With ωB97M-V//ωB97X-D3(BJ), we obtain for gaseous HNO3 (name: nitric acid) (remark: not checked against measurements; spin-contaminated) an anion VDE (highly stretched anion) of 3.03 eV.
Calculations on gaseous OsBr (name: osmium monobromide) with PBE0-D3(BJ)//ωB97X-D3(BJ) (remark: not checked against measurements) yield a vertical detachment energy (VDE) of the anion of 2.23 eV.